LaAuO2 (space group Immm) was studied in r2SCAN, where its mean phonon frequency (La) equals 137 cm-1, its mean phonon frequency (Au) equals 95 cm-1 and its mean phonon frequency (O) equals 391 cm-1.